{"compound": "AlCuSeS(110) slab", "space_group": "Cc, #9", "method": "r2SCAN", "specific surface energy [J/m2]": 0.53}
{"compound": "LiBiO3 (lithium bismuthate)", "space_group": "Pccn, #56", "system": "(011) slab", "method": "r2SCAN", "specific surface energy [J/m2]": 1.31}
{"compound": "CaGaP", "space_group": "Pnma", "system": "(101) surface", "method": "r2SCAN", "specific surface energy [J/m2]": 0.80}
{"compound": "In5Hg2Te2(210) slab", "space_group": "Cmce, #64", "method": "r2SCAN+rVV10", "specific surface energy [J/m2]": 0.44}
{"compound": "Ga2BAs3O12(0001) slab", "space_group": "P6_3/m, #176", "method": "r2SCAN", "specific surface energy [J/m2]": 0.67}
{"compound": "In5CuTe8(001) slab", "space_group": "C2, #5", "method": "r2SCAN+rVV10", "specific surface energy [J/m2]": 0.47}
{"compound": "Fe5SiB2(213) slab", "space_group": "I4/mcm, #140", "method": "r2SCAN", "specific surface energy [J/m2]": 2.39}
{"compound": "ScTlSe2(0001) slab", "space_group": "R-3m, #166", "method": "r2SCAN+rVV10", "specific surface energy [J/m2]": 0.34}
{"compound": "Li2CaGeO4 (lithium calcium germanate)", "space_group": "I-42m, #121", "system": "(101) slab", "method": "r2SCAN", "specific surface energy [J/m2]": 1.12}
{"compound": "Mg3Te2S(010) slab", "space_group": "Cc, #9", "method": "r2SCAN+rVV10", "specific surface energy [J/m2]": 0.54}
{"compound": "Zr2PbCaO6(010) slab", "space_group": "Pmc2_1, #26", "method": "r2SCAN", "remark": "perhaps lowered by a distortion", "specific surface energy [J/m2]": 1.13}
{"compound": "MnLuGe2(110) slab", "space_group": "Cmmm, #65", "method": "r2SCAN", "specific surface energy [J/m2]": 1.35}
{"compound": "MoTaC(100) slab", "space_group": "C2/m, #12", "method": "r2SCAN", "specific surface energy [J/m2]": 2.82}
{"compound": "GeAs4Te7(10-14) slab", "space_group": "P-3m1, #164", "method": "r2SCAN+D4", "specific surface energy [J/m2]": 0.33}
{"compound": "Co5CrTi6(010) slab", "space_group": "Cmmm, #65", "method": "r2SCAN", "specific surface energy [J/m2]": 2.31}
{"compound": "TlSb (thallium antimonide)", "space_group": "P6_3mc, #186", "system": "(10-10) slab", "method": "r2SCAN", "specific surface energy [J/m2]": 0.23}
{"compound": "monoclinic WCdSr2O6(100) slab", "method": "r2SCAN", "remark": "perhaps lowered by a distortion", "specific surface energy [J/m2]": 1.13}
{"compound": "CsI2F(201) slab", "space_group": "P4/mmm, #123", "method": "r2SCAN+rVV10", "specific surface energy [J/m2]": 0.21}
{"compound": "SnTiTe4(010) slab", "space_group": "Cmc2_1, #36", "method": "r2SCAN+rVV10", "specific surface energy [J/m2]": 0.18}
{"compound": "Pt6Fe7(01-15) slab", "space_group": "R-3m, #166", "method": "r2SCAN", "specific surface energy [J/m2]": 2.06}
{"compound": "SnCa6O8(311) slab", "space_group": "Fm-3m, #225", "method": "r2SCAN", "specific surface energy [J/m2]": 1.43}
{"compound": "In4ScLi3(10-11) slab", "space_group": "R-3m, #166", "method": "r2SCAN", "specific surface energy [J/m2]": 0.80}
{"compound": "Nb8Fe", "space_group": "R-3", "system": "(11-20) surface", "method": "r2SCAN+rVV10", "specific surface energy [J/m2]": 2.74}
{"compound": "beta-Mn-type Al2W3C(111) slab", "method": "r2SCAN", "specific surface energy [J/m2]": 2.33}